Simulation summary

formula, system, functional, remark, result
gas-phase dissociation Hdmamp → CH3C(CH2)(CH3)OH + NMe2, parent molecule: 1-dimethylamino-2-methyl-2-propanol, ωB97M-V//ωB97X-D3(BJ), not checked against measurements, energy required to break the bond at T = 0 K 3.37 eV
sapphire (Al2O3), "pair made of carbon substituting for oxygen and germanium substituting for aluminum (C_{O}–Ge_{Al}), charge state -1", DFT-r2SCAN, -, Bader charge of one O atom 2.9 Å from the defect center -1.58 e; Bader charge of one O atom 3.0 Å from the defect center -1.69 e; Bader charge of one O atom 3.1 Å from the defect center -1.69 e; Bader charge of one Al atom 3.2 Å from the defect center 2.52 e; Bader charge of one O atom 3.4 Å from the defect center -1.68 e; Bader charge of one O atom 3.5 Å from the defect center -1.69 e
Si2H6* → SiH3SiH2* + H* on Si-terminated tetragonal MoSi2(112) with 16.9 preadsorbed Si atoms/nm², cell cross-section 1.24 nm^2, rev-vdW-DF2, this method missed its lab check on clean surfaces' barriers; the surface itself rearranges; the layer rearranges into a lower form than its reference; the layer has a lower arrangement that the search missed; counts from the reactant's rearranged layer, activation energy from the adsorbed reactant 0.35 eV; reverse activation energy relative to the separately adsorbed products 1.68 eV
electron-attachment-induced fragmentation of gaseous Hf(SH) into SH⁻ and a neutral hafnium atom, -, ωB97M-V//ωB97X-D3(BJ), not checked against measurements; an atom's spin-orbit lowering may be too small; the neutral has a lower form, thermodynamic energy threshold E_thr at 0 K 1.49 eV